Computed values

With DFT (r2SCAN), we obtain for Ag2HgSiS4 (I-42m) a lattice constant a of 5.569 Å and a lattice constant c of 11.56 Å.